Relaxed structures from a DFT study of C on O's site in a stack of amorphous ZrO2 between TiN(001) electrodes with 5.2 more O per nm²

They can include metastable forms and reference structures, such as a clean host or a free molecule. Learned potentials proposed many of the starting structures, and made any amorphous part.

A periodic cell (CN65O115Ti65Zr52), relaxed in r2SCAN:
298
Lattice="10.79 0 0 0 10.79 0 -0.3467 -0.4592 28.3002" pbc="T T T"
Ti 5.048 5.856 0.014
Ti 2.504 7.527 0.026
Ti 6.698 8.282 0.014
N 10.402 0.421 0.086
N 7.938 2.076 0.102
N 1.295 2.946 0.125
N 5.46 3.753 0.135
N 9.619 4.563 0.142
N 2.937 5.463 0.1
N 7.114 6.238 0.133
N 0.46 7.157 0.094
N 8.773 8.727 0.124
N 6.263 10.382 0.101
N 3.775 1.267 0.202
N 4.593 7.896 0.233
N 2.139 9.533 0.247
Ti 4.192 9.939 0.151
N 8.356 0.019 2.148
N 10.015 2.502 2.139
N 3.361 3.353 2.132
N 0.874 5.015 2.143
Ti 10.432 0.412 2.156
N 1.7 0.852 2.174
Ti 3.751 1.29 2.216
N 5.863 1.68 2.151
Ti 7.96 2.098 2.185
Ti 1.278 2.902 2.193
Ti 5.464 3.759 2.208
N 7.53 4.165 2.169
Ti 9.606 4.587 2.179
Ti 2.923 5.411 2.211
N 5.03 5.826 2.171
Ti 7.137 6.235 2.226
N 9.187 6.663 2.157
Ti 0.436 7.112 2.187
N 2.524 7.491 2.175
Ti 4.611 7.881 2.249
N 6.7 8.318 2.173
Ti 8.807 8.752 2.175
N 0.046 9.162 2.218
Ti 2.069 9.587 2.25
N 4.2 9.981 2.225
Ti 6.306 10.401 2.225
Ti 8.355 0.027 4.309
N 10.428 0.441 4.297
N 3.782 1.269 4.334
Ti 5.863 1.683 4.285
N 7.938 2.096 4.293
Ti 10.01 2.511 4.294
N 1.293 2.931 4.319
Ti 3.368 3.349 4.279
N 5.447 3.759 4.311
Ti 7.532 4.165 4.314
N 9.598 4.588 4.303
Ti 0.876 5.012 4.306
N 2.949 5.42 4.322
Ti 5.027 5.833 4.299
N 7.111 6.245 4.326
Ti 9.187 6.661 4.297
N 0.46 7.083 4.322
Ti 2.528 7.498 4.328
N 4.618 7.907 4.345
Ti 6.697 8.325 4.283
N 8.764 8.736 4.307
Ti 4.202 9.982 4.3
N 6.278 10.398 4.316
Ti 1.704 0.852 4.351
Ti 0.046 9.155 4.363
N 2.123 9.573 4.36
N 8.345 0.029 6.427
Ti 10.426 0.458 6.421
N 5.861 1.693 6.432
Ti 7.93 2.099 6.39
N 10.01 2.515 6.421
Ti 1.302 2.935 6.428
N 3.367 3.347 6.409
Ti 5.425 3.761 6.419
N 7.523 4.168 6.444
Ti 9.608 4.592 6.436
Ti 2.949 5.42 6.443
N 5.033 5.829 6.449
Ti 7.129 6.254 6.431
N 9.171 6.664 6.436
Ti 0.414 7.063 6.445
Ti 8.725 8.719 6.428
N 4.208 9.977 6.441
Ti 6.24 10.388 6.432
N 1.719 0.857 6.484
Ti 3.804 1.271 6.476
N 0.881 5.005 6.462
N 2.535 7.501 6.475
Ti 4.661 7.914 6.464
N 6.693 8.319 6.453
N 0.054 9.155 6.472
Ti 2.182 9.581 6.454
N 10.397 0.458 8.441
N 8.766 8.782 8.447
N 6.271 10.444 8.444
N 3.83 1.236 8.492
N 7.936 2.092 8.47
N 5.463 3.775 8.458
N 9.596 4.569 8.452
N 2.951 5.477 8.494
N 7.116 6.197 8.508
N 0.404 7.071 8.534
N 4.627 7.874 8.454
N 1.253 2.922 8.576
Ti -0.017 9.143 8.633
N 2.172 9.585 8.627
Ti 8.331 0.072 8.665
Ti 1.714 0.843 8.7
Ti 7.55 4.117 8.671
Ti 2.582 7.483 8.705
Ti 5.824 1.747 8.825
Ti 10.01 2.511 8.847
Ti 3.356 3.363 8.791
Ti 0.829 5.048 8.783
Ti 5.042 5.807 8.805
Ti 9.061 6.685 9.075
Ti 6.731 8.323 9.07
Ti 4.407 9.95 9.112
O 5.657 9.038 10.432
O 8.165 0.067 10.471
O 1.497 0.814 10.511
O 7.601 3.918 10.504
O 2.678 7.665 10.547
O 7.825 7.683 10.454
O 0.017 9.261 10.459
O 5.99 1.877 10.617
O 9.932 2.509 10.646
C 3.363 3.384 10.617
O 0.862 4.903 10.579
O 5.214 5.974 10.607
O 9.276 5.89 10.708
O 3.86 10.508 10.851
Zr 2.018 9.611 11.164
Zr 1.45 2.867 11.325
Zr 7.962 1.978 11.636
Zr 7.282 5.667 11.622
Zr 9.132 9.434 11.875
Zr 3.87 6.693 12.159
Zr 4.639 2.771 12.28
Zr 10.611 5.717 12.295
Zr 5.429 9.932 12.35
O 10.156 7.718 12.45
O 7.287 9.058 12.525
O 9.249 0.545 12.551
O 6.25 4.092 12.675
O 3.76 8.663 12.713
O 2.6 1.922 12.754
O 6.165 0.999 12.906
O 1.809 6.699 12.879
O 1.074 9.937 12.878
O 0.926 4.094 13.019
O 3.732 4.73 13.028
O 6.088 6.706 12.974
O 8.701 5.291 13.12
O 8.389 2.601 13.543
O 4.005 0 13.965
O 9.234 9.291 14.142
Zr 2.032 0.629 14.212
Zr 0.402 8.262 14.171
O 4.703 2.811 14.34
O 3.963 6.683 14.307
Zr 2.116 5.231 14.386
Zr 7.377 8.043 14.448
O 5.8 9.208 14.436
Zr 5.378 5.026 14.479
O 0.113 6.15 14.493
Zr 9.102 0.852 14.569
O 0.25 1.458 14.663
Zr 8.38 4.185 14.969
Zr 3.842 8.732 14.977
Zr 5.394 1.069 15.124
O 7.129 6.116 15.225
O 1.943 9.432 15.157
O 7.332 0.778 15.731
O 6.631 3.771 15.82
O 2.416 1.509 16.004
O 9.253 2.586 16.018
O 1.06 4.198 16.032
O 2.123 6.689 15.981
O 10.591 8.112 16.067
O 4.264 4.92 16.264
O 9.714 0.011 16.46
O 9.196 5.324 16.512
O 4.504 10.293 16.484
Zr 0.536 2.337 16.637
O 4.611 7.729 16.602
O 7.353 8.309 16.553
Zr 0.239 6.149 16.716
O 4.828 1.98 16.85
Zr 8.376 1.042 17.63
Zr 3.392 6.36 17.563
Zr 7.976 6.585 17.621
Zr 0.025 9.435 17.611
Zr 5.453 3.69 17.658
O 1.076 0.432 17.811
Zr 5.663 9.057 17.804
Zr 3.272 0.978 17.909
O 9.92 7.409 18.222
O 1.412 5.923 18.432
O 6.928 -0.139 18.488
O 9.936 2.24 18.451
O 1.87 2.644 18.506
O 7.198 2.655 18.464
O 6.547 5.438 18.515
O 1.776 8.735 18.497
O 4 4.802 18.741
O 4.435 10.29 19.037
O 9.623 10.351 19.044
O 4.403 7.622 19.066
O 7.126 7.949 19.095
O 4.422 2.245 19.214
O 9.204 5.263 19.194
Zr 0.396 1.206 19.712
O 2.34 0.399 19.95
Zr 2.898 3.67 20.02
Zr 8.188 3.723 19.966
Zr 0.006 6.514 19.953
Zr 3.013 9.047 20.029
Zr 5.926 0.914 20.172
Zr 5.896 6.68 20.407
Zr 8.188 9.359 20.483
O 9.988 8.215 20.747
O 7.994 0.696 20.767
O 6.439 2.742 20.991
O 1.629 7.648 21.017
O 6.201 9.748 20.988
O 1.282 2.568 21.108
O 1.724 5.091 21.11
O 9.517 2.869 21.24
O 7.209 5.103 21.215
O 4.532 5.32 21.349
O 0.201 0.231 21.604
O 10.005 5.573 21.643
O 7.277 7.579 21.604
O 4.358 7.825 21.605
O 3.675 2.943 21.705
O 4.663 0.654 21.83
Zr 2.635 1.101 21.993
O 2.734 9.776 22.001
Zr 2.868 6.354 22.331
Zr 0.479 8.937 22.326
Zr 5.551 3.793 22.422
Zr 0.286 4.034 22.406
O 8.892 9.734 22.449
Zr 9.039 1.127 22.497
Zr 8.245 6.202 22.744
Zr 5.001 9.56 22.652
O 7.728 2.375 23.503
O 9.978 7.632 23.542
O 1.902 7.745 23.585
O 10.396 2.499 23.69
O 6.684 5.107 23.723
O 2.122 1.808 23.841
O 1.447 5.148 23.807
O 9.518 4.944 24.044
O 3.966 5.689 23.983
O 6.611 9.927 23.969
O 1.049 10.088 24.021
O 4.878 2.876 24.068
O 7.515 7.394 24.296
O 3.954 -0.213 24.374
O 9.428 0.278 24.423
O 4.636 8.225 24.395
Zr 8.595 9.176 24.471
Zr 8.629 3.313 24.932
Zr 5.697 6.527 24.913
Zr 0.461 1.049 24.963
Zr 2.462 9.025 25.045
Zr 3.795 1.755 25.16
Zr -0.237 6.423 25.244
Zr 2.721 5.157 25.577
Zr 5.644 9.809 25.775
O 9.971 8.267 26.009
O 2 7.093 26.217
O 2.009 1.134 26.32
O 9.818 2.168 26.298
O 7.233 3.646 26.347
O 0.69 4.774 26.321
O 7.756 10.081 26.324
O 5.333 1.011 26.405
O 3.161 3.347 26.359
O 4.624 5.607 26.438
O 8.974 5.914 26.399
O 6.177 7.882 26.483
O 0.838 9.94 26.518
O 3.758 9.406 26.613
Ti -0.236 8.807 27.745
Ti 1.442 0.333 27.954
Ti 7.163 3.693 28.108
Ti 7.98 10.321 28.113
Ti 9.688 2.067 28.156
Ti 0.53 4.545 28.157
Ti 8.834 6.208 28.157
Ti 5.5 1.245 28.276
Ti 2.989 2.904 28.276

A periodic cell (CN65O115Ti65Zr52), relaxed in r2SCAN:
298
Lattice="10.79 0 0 0 10.79 0 -0.3467 -0.4592 28.3002" pbc="T T T"
Ti 3.322 3.399 -0.002
Ti 5.034 5.885 0.029
Ti 2.486 7.549 0.043
Ti 6.677 8.31 0.022
N 10.383 0.452 0.092
N 7.919 2.104 0.109
N 1.276 2.972 0.13
N 5.445 3.779 0.143
N 9.601 4.585 0.148
N 2.921 5.49 0.106
N 7.094 6.262 0.142
N 0.441 7.184 0.09
N 8.752 8.756 0.132
N 6.244 10.408 0.103
N 3.756 1.293 0.206
N 4.575 7.923 0.237
N 2.119 9.564 0.249
Ti 4.173 9.966 0.154
N 9.994 2.53 2.149
N 3.341 3.38 2.145
N 8.335 0.048 2.153
Ti 10.413 0.443 2.162
N 1.679 0.882 2.184
Ti 3.728 1.319 2.224
N 5.842 1.708 2.158
Ti 7.941 2.127 2.192
Ti 1.256 2.93 2.202
Ti 5.447 3.786 2.217
N 7.51 4.191 2.176
Ti 9.583 4.611 2.185
N 0.855 5.041 2.15
Ti 2.907 5.438 2.219
N 5.009 5.853 2.181
Ti 7.112 6.26 2.233
N 9.166 6.689 2.158
Ti 0.416 7.139 2.193
N 2.503 7.52 2.179
N 6.678 8.346 2.177
Ti 8.784 8.78 2.181
N 0.025 9.191 2.219
N 4.177 10.01 2.226
Ti 6.283 10.428 2.23
Ti 4.59 7.91 2.255
Ti 2.048 9.62 2.251
Ti 8.327 0.056 4.312
N 10.404 0.47 4.293
N 3.761 1.3 4.344
Ti 5.839 1.711 4.298
N 7.914 2.125 4.297
Ti 9.987 2.542 4.309
N 1.273 2.962 4.327
Ti 3.347 3.389 4.287
N 5.424 3.788 4.324
Ti 7.507 4.192 4.322
N 9.574 4.617 4.307
Ti 0.857 5.04 4.321
N 2.927 5.449 4.335
Ti 5.002 5.862 4.308
N 7.085 6.273 4.333
Ti 9.16 6.685 4.295
N 0.435 7.11 4.319
Ti 2.504 7.524 4.335
Ti 6.671 8.354 4.286
N 8.739 8.763 4.301
Ti 4.182 10.008 4.3
N 6.254 10.426 4.318
Ti 1.685 0.884 4.372
N 4.594 7.935 4.352
Ti 0.021 9.181 4.367
N 2.1 9.6 4.356
N 8.316 0.055 6.428
Ti 10.395 0.48 6.408
Ti 7.905 2.132 6.388
N 9.987 2.545 6.447
Ti 1.282 2.968 6.434
Ti 5.408 3.789 6.435
Ti 9.571 4.629 6.434
Ti 7.095 6.278 6.435
N 9.139 6.692 6.446
Ti 0.386 7.091 6.433
Ti 8.69 8.737 6.407
Ti 2.158 9.612 6.45
N 4.18 10.008 6.442
Ti 6.21 10.412 6.426
N 1.696 0.887 6.486
Ti 3.787 1.284 6.468
N 5.841 1.718 6.455
N 3.346 3.38 6.452
N 7.497 4.198 6.456
N 0.856 5.035 6.478
Ti 2.936 5.45 6.463
N 5.006 5.86 6.48
N 2.509 7.531 6.49
Ti 4.632 7.953 6.463
N 6.661 8.346 6.459
N 0.022 9.181 6.465
N 10.366 0.485 8.424
N 9.572 4.598 8.446
N 8.721 8.797 8.426
N 6.242 10.452 8.449
N 3.806 1.256 8.531
N 7.924 2.118 8.49
N 5.459 3.797 8.466
N 2.925 5.522 8.506
N 7.078 6.233 8.529
N 0.367 7.102 8.532
N 4.591 7.925 8.472
Ti 8.31 0.086 8.626
Ti 1.696 0.873 8.604
N 1.241 2.952 8.595
Ti -0.072 9.162 8.567
N 2.125 9.62 8.632
Ti 9.993 2.529 8.739
Ti 7.522 4.141 8.686
Ti 0.793 5.089 8.723
Ti 2.55 7.524 8.674
Ti 5.822 1.751 8.779
Ti 3.365 3.369 8.773
Ti 5.005 5.841 8.789
Ti 9.017 6.733 9.034
Ti 6.701 8.365 9.05
Ti 4.399 9.963 9.164
O -0.098 9.287 10.432
O 8.154 0.066 10.455
O 1.461 0.895 10.472
O 7.571 3.952 10.536
O 7.815 7.752 10.468
O 5.639 9.081 10.459
O 6.018 1.853 10.601
O 9.953 2.527 10.627
C 3.402 3.724 10.603
O 0.808 4.92 10.564
O 5.182 6.096 10.642
O 2.61 7.748 10.578
O 9.184 5.905 10.686
Zr 1.85 9.713 11.03
O 3.792 10.448 10.97
Zr 1.33 2.92 11.207
Zr 8.082 1.968 11.524
Zr 7.199 5.72 11.603
O 3.257 4.382 11.755
Zr 9.037 9.386 11.831
Zr 3.67 6.633 12.046
Zr 4.706 2.59 12.212
Zr 10.482 5.704 12.224
O 10.084 7.698 12.447
Zr 5.374 9.863 12.405
O 9.263 0.496 12.52
O 5.986 4.16 12.545
O 2.573 1.964 12.637
O 7.221 9.023 12.566
O 1.678 6.612 12.848
O 6.059 0.983 12.921
O 1.107 9.886 12.862
O 0.681 3.982 12.969
O 3.92 8.385 12.999
O 8.615 5.218 13.092
O 6.22 6.642 13.238
O 8.363 2.573 13.486
O 3.772 5.625 13.868
O 3.964 -0.002 13.971
Zr 1.995 0.661 14.117
Zr 0.394 8.226 14.127
O 9.216 9.266 14.145
O 4.644 2.853 14.247
Zr 1.866 5.011 14.316
Zr 9.091 0.834 14.523
Zr 5.577 4.935 14.509
O 0.016 6.064 14.502
Zr 7.373 8.052 14.514
O 5.836 9.305 14.537
O 0.238 1.47 14.582
Zr 8.547 4.174 14.994
Zr 5.414 1.095 15.11
Zr 3.813 8.901 15.088
O 1.885 9.472 15.174
O 7.309 6.086 15.437
O 7.339 0.746 15.722
O 6.759 3.637 15.704
O 2.221 6.591 15.848
O 2.393 1.457 15.958
O 9.286 2.527 15.995
O 1.072 4.12 16.026
O -0.155 8.072 16.035
O 9.799 0.034 16.423
O 4.562 4.98 16.356
O 4.655 7.717 16.481
O 4.48 10.335 16.502
Zr 0.531 2.22 16.639
O 9.325 5.204 16.633
O 7.392 8.326 16.603
Zr 0.312 6.144 16.721
O 4.792 2.039 16.78
Zr 3.474 6.31 17.505
Zr 8.408 0.989 17.619
Zr 8.038 6.526 17.604
Zr 0.07 9.414 17.585
Zr 5.513 3.655 17.712
O 1.115 0.418 17.833
Zr 5.731 9.009 17.816
Zr 3.294 0.97 17.9
O 9.997 7.377 18.204
O 9.969 2.183 18.431
O 7.261 2.615 18.426
O 1.503 5.918 18.391
O 6.928 -0.168 18.46
O 1.909 2.63 18.502
O 1.824 8.735 18.457
O 6.649 5.361 18.559
O 4.053 4.788 18.762
O 4.46 7.59 18.99
O 4.459 10.266 19.023
O 9.619 10.288 18.99
O 7.154 7.907 19.084
O 4.481 2.22 19.174
O 9.265 5.255 19.242
Zr 0.431 1.208 19.745
O 2.377 0.395 19.962
Zr 2.934 3.651 20.021
Zr 8.226 3.702 19.954
Zr 0.062 6.48 19.962
Zr 3.05 9.026 20.014
Zr 5.957 0.876 20.167
Zr 5.941 6.628 20.409
Zr 8.218 9.316 20.488
O 8.019 0.657 20.737
O 10.006 8.164 20.75
O 6.476 2.728 20.934
O 1.66 7.647 21
O 6.225 9.709 20.971
O 1.333 2.55 21.125
O 1.767 5.086 21.073
O 9.569 2.814 21.187
O 7.271 5.062 21.248
O 4.6 5.29 21.385
O 0.199 0.194 21.578
O 7.305 7.541 21.593
O 4.385 7.8 21.554
O 3.736 2.914 21.678
O 10.066 5.554 21.676
O 4.733 0.649 21.839
Zr 2.702 1.085 22.01
O 2.804 9.766 21.988
Zr 2.912 6.338 22.325
Zr 0.486 8.904 22.334
Zr 5.634 3.743 22.436
Zr 0.338 4.014 22.43
O 8.905 9.711 22.445
Zr 9.047 1.113 22.478
Zr 5.021 9.538 22.646
Zr 8.288 6.188 22.766
O 7.711 2.402 23.437
O 9.999 7.628 23.568
O 1.936 7.739 23.555
O 10.383 2.488 23.669
O 2.116 1.81 23.828
O 1.516 5.093 23.776
O 6.725 5.087 23.755
O 3.99 5.715 23.995
O 6.618 9.935 23.966
O 1.052 10.079 24.006
O 4.877 2.867 24.063
O 9.54 4.941 24.08
O 7.522 7.4 24.28
O 3.952 -0.198 24.358
O 9.415 0.289 24.406
O 4.647 8.234 24.385
Zr 8.592 9.183 24.488
Zr 8.601 3.316 24.914
Zr 5.712 6.528 24.926
Zr 0.457 1.046 24.958
Zr 2.467 9.019 25.039
Zr 3.782 1.767 25.176
Zr -0.27 6.444 25.322
Zr 2.723 5.175 25.58
Zr 5.638 9.828 25.774
O 9.94 8.302 26.025
O 1.977 7.118 26.201
O 1.993 1.162 26.312
O 9.802 2.185 26.283
O 7.229 3.652 26.344
O 0.685 4.797 26.324
O 7.744 10.108 26.324
O 5.319 1.028 26.407
O 3.155 3.369 26.359
O 4.62 5.63 26.445
O 8.931 5.945 26.419
O 6.172 7.903 26.48
O 0.816 9.973 26.514
O 3.748 9.425 26.605
Ti -0.252 8.846 27.766
Ti 1.426 0.366 27.956
Ti 7.96 -0.443 28.122
Ti 9.672 2.093 28.148
Ti 7.148 3.715 28.112
Ti 0.513 4.566 28.169
Ti 8.81 6.238 28.193
Ti 5.482 1.269 28.286

A periodic cell (CN65O115Ti65Zr52), relaxed in r2SCAN:
298
Lattice="10.79 0 0 0 10.79 0 -0.3467 -0.4592 28.3002" pbc="T T T"
Ti 5.027 5.932 0.035
Ti 2.485 7.593 0.05
Ti 6.667 8.357 0.016
N 10.373 0.505 0.098
N 7.911 2.154 0.107
N 1.271 3.021 0.127
N 5.442 3.826 0.145
N 9.593 4.63 0.145
N 2.918 5.536 0.094
N 7.087 6.31 0.143
N 0.434 7.231 0.077
N 8.747 8.807 0.131
Ti 4.167 10.016 0.147
N 6.236 10.455 0.098
N 3.755 1.343 0.205
N 4.572 7.972 0.228
N 2.11 9.621 0.238
N 8.329 0.099 2.148
N 9.988 2.582 2.146
N 3.338 3.43 2.144
N 0.849 5.091 2.141
Ti 10.403 0.493 2.159
N 1.675 0.934 2.179
Ti 3.724 1.369 2.221
N 5.838 1.758 2.158
Ti 7.937 2.179 2.19
Ti 1.248 2.979 2.199
Ti 5.447 3.833 2.22
N 7.505 4.242 2.178
Ti 9.577 4.658 2.178
Ti 2.905 5.489 2.21
N 5.006 5.903 2.177
Ti 7.105 6.309 2.229
N 9.162 6.739 2.157
Ti 0.414 7.192 2.184
N 2.498 7.572 2.168
Ti 4.586 7.963 2.247
N 6.673 8.396 2.174
Ti 8.779 8.834 2.178
N 0.02 9.242 2.211
Ti 2.041 9.668 2.239
N 4.171 10.06 2.219
Ti 6.278 10.482 2.228
Ti 8.322 0.105 4.303
N 10.399 0.522 4.292
N 3.757 1.352 4.33
Ti 5.836 1.764 4.309
N 7.911 2.178 4.296
Ti 9.987 2.596 4.305
N 1.269 3.017 4.32
Ti 3.339 3.431 4.288
N 5.421 3.843 4.329
Ti 7.509 4.249 4.328
N 9.569 4.667 4.314
Ti 0.832 5.092 4.298
N 2.923 5.503 4.324
Ti 5.019 5.92 4.293
N 7.086 6.325 4.336
Ti 9.158 6.737 4.29
N 0.433 7.161 4.326
Ti 2.499 7.584 4.298
Ti 6.67 8.401 4.283
N 8.738 8.816 4.294
Ti 4.178 10.056 4.295
N 6.25 10.476 4.311
Ti 1.677 0.935 4.371
N 4.59 7.987 4.351
Ti 0.021 9.229 4.359
N 2.096 9.65 4.354
N 8.313 0.109 6.415
Ti 10.386 0.54 6.408
Ti 3.783 1.344 6.434
Ti 7.905 2.187 6.393
N 9.986 2.6 6.441
Ti 1.278 3.047 6.426
Ti 5.396 3.868 6.431
Ti 2.933 5.524 6.39
N 9.148 6.742 6.436
Ti 8.71 8.79 6.399
N 4.174 10.061 6.424
Ti 6.207 10.453 6.412
N 1.694 0.945 6.47
N 5.834 1.776 6.458
N 3.346 3.43 6.454
N 7.491 4.254 6.481
Ti 9.567 4.679 6.467
N 0.842 5.089 6.46
N 5.022 5.924 6.453
Ti 7.097 6.336 6.456
Ti 0.398 7.132 6.463
N 2.504 7.594 6.472
Ti 4.614 7.998 6.477
N 6.662 8.398 6.467
N 0.03 9.234 6.462
Ti 2.159 9.647 6.458
N 2.94 5.537 8.329
N 10.352 0.529 8.414
N 8.759 8.877 8.368
N 6.212 10.485 8.433
Ti 1.75 0.952 8.533
N 3.785 1.341 8.522
N 7.924 2.16 8.46
N 5.396 3.869 8.532
N 9.564 4.631 8.479
N 7.11 6.31 8.538
N 4.581 7.975 8.484
Ti 8.306 0.132 8.646
N 1.272 3.031 8.595
N 0.391 7.146 8.563
Ti -0.07 9.249 8.588
N 2.125 9.697 8.62
Ti 5.781 1.775 8.691
Ti 7.539 4.176 8.717
Ti 9.951 2.547 8.806
Ti 0.84 5.107 8.803
Ti 2.534 7.567 8.785
Ti 3.375 3.503 8.862
Ti 4.989 5.92 8.876
Ti 6.742 8.424 8.989
Ti 8.999 6.784 9.113
Ti 4.419 9.988 9.222
C 2.978 5.589 9.684
O 1.42 0.961 10.41
O 7.94 8.003 10.365
O 8.093 0.06 10.452
O 5.907 1.765 10.527
O 7.597 3.817 10.538
O 5.629 9.095 10.452
O -0.117 9.351 10.466
O 9.937 2.449 10.647
O 3.259 3.072 10.74
O 0.621 4.78 10.666
O 2.668 8.115 10.665
O 8.98 5.937 10.77
O 5.379 6.177 10.832
O 3.863 -0.137 11.106
Zr 1.789 9.915 11.105
Zr 1.212 2.833 11.295
Zr 7.836 1.885 11.661
Zr 3.464 6.52 11.745
Zr 7.066 5.405 11.803
Zr 8.95 9.297 11.826
Zr 4.479 2.003 12.095
Zr 10.397 5.662 12.245
O 5.943 3.702 12.418
O 10.06 7.663 12.449
Zr 5.386 9.587 12.43
O 9.126 0.417 12.555
O 7.188 8.616 12.636
O 2.401 1.765 12.709
O 6.163 0.706 12.819
O 1.618 6.604 12.839
O 1.052 9.847 12.938
O 0.715 3.919 13.013
O 4.063 8.027 13.038
O 8.684 5.016 13.137
O 3.586 4.989 13.238
O 8.27 2.501 13.587
O 6.272 6.074 13.618
O 3.927 -0.224 13.87
O 4.631 2.403 14.145
Zr 0.388 8.168 14.125
O 9.186 9.198 14.196
Zr 2 0.535 14.29
Zr 5.3 4.409 14.322
Zr 1.855 4.981 14.314
O -0.027 5.997 14.533
Zr 9.091 0.813 14.55
O 0.249 1.414 14.649
O 5.837 9.26 14.606
Zr 7.486 8.004 14.679
Zr 5.431 0.733 15.134
Zr 8.58 4.22 15.091
Zr 3.804 8.663 15.057
O 1.914 9.376 15.214
O 7.946 6.261 15.608
O 6.727 3.823 15.737
O 2.31 6.63 15.703
O 7.357 0.659 15.75
O 2.419 1.448 16.036
O 9.278 2.489 16.019
O 1.143 4.093 16.038
O -0.124 8.036 16.049
O 4.316 4.766 16.157
O 9.793 -0.026 16.449
O 4.74 7.566 16.474
O 4.393 10.176 16.504
Zr 0.515 2.234 16.691
Zr 0.318 6.102 16.701
O 7.383 8.401 16.702
O 4.918 1.863 16.75
O 9.484 4.975 16.86
Zr 3.488 6.211 17.437
Zr 5.53 3.575 17.628
Zr 0.076 9.385 17.605
Zr 8.414 0.908 17.653
Zr 8.131 6.479 17.695
Zr 5.717 8.931 17.84
O 1.099 0.411 17.857
Zr 3.293 0.927 17.921
O 10.048 7.34 18.223
O 1.565 5.926 18.329
O 7.246 2.549 18.412
O 6.921 -0.23 18.49
O 9.954 2.15 18.459
O 1.898 2.62 18.536
O 6.669 5.267 18.508
O 1.824 8.748 18.488
O 4.097 4.718 18.675
O 4.441 7.531 18.985
O 4.461 10.237 19.032
O 9.603 10.235 19.004
O 4.484 2.193 19.137
O 7.15 7.834 19.125
O 9.22 5.3 19.347
Zr 0.443 1.21 19.774
Zr 8.199 3.668 19.936
O 2.389 0.38 19.981
Zr 2.976 3.644 20.021
Zr 0.09 6.453 19.992
Zr 3.062 8.992 20.02
Zr 5.961 0.851 20.149
Zr 5.933 6.599 20.428
Zr 8.208 9.286 20.5
O 8.013 0.635 20.736
O 9.996 8.119 20.771
O 6.484 2.715 20.911
O 1.759 5.079 21.014
O 1.661 7.638 21.012
O 6.219 9.678 20.963
O 1.36 2.537 21.145
O 9.573 2.797 21.166
O 7.255 5.041 21.256
O 4.563 5.231 21.334
O 0.198 0.175 21.586
O 7.284 7.524 21.628
O 4.401 7.754 21.566
O 3.761 2.878 21.666
O 10.099 5.544 21.721
O 4.766 0.639 21.841
Zr 2.733 1.061 22.022
O 2.852 9.743 22
Zr 2.904 6.308 22.316
Zr 0.47 8.882 22.35
Zr 5.653 3.724 22.431
Zr 0.358 3.98 22.431
O 8.902 9.698 22.447
Zr 9.042 1.106 22.47
Zr 5.031 9.524 22.643
Zr 8.296 6.177 22.772
O 7.698 2.407 23.413
O 1.933 7.71 23.547
O 9.998 7.634 23.589
O 10.369 2.484 23.663
O 1.58 5.035 23.732
O 2.107 1.806 23.822
O 6.723 5.087 23.752
O 4.011 5.74 23.983
O 6.619 9.936 23.969
O 1.068 10.065 24.006
O 4.869 2.883 24.059
O 9.536 4.949 24.122
O 3.965 -0.167 24.346
O 7.532 7.395 24.289
O 9.415 0.29 24.396
O 4.629 8.254 24.395
Zr 8.58 9.193 24.499
Zr 8.592 3.313 24.905
Zr 5.719 6.542 24.927
Zr 0.46 1.038 24.959
Zr 2.499 9.004 25.011
Zr 3.769 1.79 25.176
Zr -0.308 6.472 25.367
Zr 2.727 5.21 25.57
Zr 5.633 9.868 25.775
O 9.928 8.35 26.034
O 1.987 7.157 26.193
O 1.986 1.217 26.317
O 9.796 2.202 26.277
O 7.23 3.687 26.337
O 0.686 4.841 26.317
O 7.736 10.155 26.324
O 5.316 1.071 26.404
O 3.16 3.41 26.353
O 4.62 5.664 26.441
O 8.893 6.001 26.44
O 6.172 7.945 26.473
O 0.78 10.046 26.515
O 3.737 9.474 26.598
Ti -0.259 8.905 27.768
Ti 1.415 0.419 27.957
Ti 7.95 -0.395 28.123
Ti 9.666 2.14 28.144
Ti 7.146 3.764 28.104
Ti 0.513 4.615 28.176
Ti 8.801 6.294 28.217
Ti 5.477 1.319 28.279
Ti 2.969 2.992 28.288
